We ran DFT-PBE on ordered Hf0.5Ti0.5N [P-6m2] (ε_biax = -3% in the (11-20) plane, all other strains zero) (remark: doubtful) and found that its mean magnitude of the group velocity on the Fermi surface is 4.549 10⁵ m/s.